Computed values

InVSe2 (#187), Zn_In, on 1 of 9 sublattice sites by PBEsol -> density of states within about 0.4 eV of the Fermi energy 0.519 states/eV per atom
AuAl (#62), Ag_Au, x_Ag = 12.5% by r2SCAN (remark: doubtful: the cells may differ in a second way, such as a distortion that only some of them made, so their differences needn't come from the stated change) -> density of states within about 0.4 eV of the Fermi energy 0.215 states/eV per atom
D019 Ti3Sn, Pt_Sn, on 1 of 6 sublattice sites by r2SCAN -> density of states within about 0.4 eV of the Fermi energy 1.107 states/eV per atom
Zr8C4N3O (R-3m), neutral Zr vacancy (next to 3 C and 3 N), 32-atom cell by PBEsol -> density of states within about 0.4 eV of the Fermi energy 0.236 states/eV per atom